DFT results

At the r2SCAN ΔSCF on r2SCAN+rVV10 geometries level, a C atom (in a molecule with no bond to the surface; bonded to 3 H and Pt; one of 3 alike) of intact adsorbed Pt(MeCp)Me3 on amorphous Al2O3 with 7.2 OH per nm² (coverage 0.90 per nm²) (remark: not checked against measurements; one small patch, and a learned potential made the glass; the surface is metastable, as it has a lower form) shows a core-level C 1s binding-energy shift (relative to C bonded to 3 H and Pt in gaseous Pt(MeCp)Me3) of -0.55 eV, an initial-state part of the C 1s shift (relative to C bonded to 3 H and Pt in gaseous Pt(MeCp)Me3) of 0.10 eV and a final-state (screening) part of the C 1s shift (relative to C bonded to 3 H and Pt in gaseous Pt(MeCp)Me3) of -0.65 eV.
At the r2SCAN ΔSCF on r2SCAN+rVV10 geometries level, a C atom (in C2H3O2; bonded to 2 O and C) of reacted acetic acid (split into C2H3O2 (on Zn) and H (on F)) on fluorinated wurtzite ZnO(0001), with 5.6 bridging F per nm² (coverage 0.92 × 10¹⁴ cm⁻²) (remark: not checked against measurements; the slab has an unscreened polarization field; other products may be lower; less sure, as electrons probably drifted into a level that the hole pulls down) shows a core-level C 1s binding-energy shift (relative to C bonded to 2 O and C in gaseous AcOH) of -1.36 eV and a final-state (screening) part of the C 1s shift (relative to C bonded to 2 O and C in gaseous AcOH) of -2.07 eV.
At the PBEsol ΔSCF on r2SCAN+rVV10 geometries level, a C atom (bonded to 2 H and 2 C; C-C 1.51 to 1.52 Å) of intact adsorbed (benzene)(1,3-cyclohexadiene)ruthenium on dried amorphous SiO2, with strained, exposed Si and 1.4 free OH per nm² (coverage 0.69 per nm²) (remark: not checked against measurements; one small patch, and a learned potential made the glass; the surface is metastable, as it has a lower form) shows a core-level C 1s binding-energy shift (relative to C bonded to 2 H and 2 C in gaseous Ru(C6H6)(chd)) of 1.52 eV.
At the PBEsol ΔSCF on r2SCAN geometries level, Mg on C's site next to S on C's site in C (Fd-3m) (charge 0, atom: C with 3 C at 1.47 to 1.55 Å and 1 Mg at 1.80 Å, 1.8 Å from the defect) (remark: such values missed their lab check; one k-point can split like atoms by about 0.3 eV) shows a core-level C 1s binding-energy shift (relative to the perfect crystal) of -2.70 eV.
At the HSE06 ΔSCF on r2SCAN+rVV10 geometries level, a C atom (in C9H21O3Ti; bonded to H, O and 2 C; one of 3 alike) of reacted Ti(OiPr)4 (split into C9H21O3Ti (on O and Zr) and C3H7O (on Zr)) on bare (-111) surface of monoclinic ZrO2 (coverage 0.56 × 10¹⁴ cm⁻²) (remark: not checked against measurements; other products may be lower) shows a core-level C 1s binding-energy shift (relative to C bonded to H, O and 2 C in gaseous Ti(OiPr)4) of -0.19 eV.
At the r2SCAN ΔSCF on r2SCAN+rVV10 geometries level, a C atom (bonded to 2 H and 2 C; C-C 1.52 to 1.53 Å) of intact adsorbed BuPO3H2 on clean Mo(110) surface (coverage 0.65 × 10¹⁴ cm⁻²) (remark: not checked against measurements) shows a core-level C 1s binding-energy shift (relative to C bonded to 2 H and 2 C in gaseous BuPO3H2, 1.52 and 1.52 Å from its heavy neighbours, after adding the adsorbate-free surface's work function) of -1.13 eV, an initial-state part of the C 1s shift (relative to C bonded to 2 H and 2 C in gaseous BuPO3H2, 1.52 and 1.52 Å from its heavy neighbours, after adding the adsorbate-free surface's work function) of 0.97 eV and a final-state (screening) part of the C 1s shift (relative to C bonded to 2 H and 2 C in gaseous BuPO3H2, 1.52 and 1.52 Å from its heavy neighbours, after adding the adsorbate-free surface's work function) of -2.10 eV.
According to HSE06 ΔSCF on r2SCAN+rVV10 geometries, a C atom (in C4H10Ga; bonded to 2 H, C and Ga; one of 2 alike) of the adsorbed product of the step O-H* + GaEt3 → O-GaEt2* + C2H6 on hydroxylated monoclinic HfO2(-111), with 2.3 terminal OH and 2.3 bridging OH per nm² (coverage 0.76 per nm²) (remark: not checked against measurements; the product may have lower forms) has a core-level C 1s binding-energy shift (relative to C bonded to 2 H, C and Ga in gaseous GaEt3) of -0.72 eV.
According to PBEsol ΔSCF on r2SCAN+rVV10 geometries, a C atom (in C2H6N; bonded to 3 H and N; one of 4 alike) of the adsorbed product of the step Ti(NMe2)3* → Ti(NMe2)2* + NMe2* (earlier: Ti(NMe2)4 dissociates at its bond to NMe2) on clean Cu(111) surface (coverage 1.14 × 10¹⁴ cm⁻²) (remark: not checked against measurements; the product may have lower forms) has a core-level C 1s binding-energy shift (relative to C bonded to 3 H and N in gaseous Ti(NMe2)4, a mean over 8 such atoms, after adding the adsorbate-free surface's work function) of -0.75 eV.
According to RPBE ΔSCF on r2SCAN+rVV10 geometries, a C atom (bonded to H and 2 C; C-C 1.37 to 1.46 Å) of intact adsorbed Pt(MeCp)Me3 on distorted cubic TaN(100) without adsorbates (coverage 0.65 × 10¹⁴ cm⁻²) (remark: not checked against measurements; the thin slab distorts; the surface is metastable, as it has a lower form; partly dissociated, with a bond stretched by over 18%; the slab is probably too thin, so it may be 0.4 eV off) has a core-level C 1s binding-energy shift (relative to C bonded to H, 2 C and Pt in gaseous Pt(MeCp)Me3, 1.43, 1.43 and 2.33 Å from its heavy neighbours, after adding the adsorbate-free surface's work function) of -2.46 eV.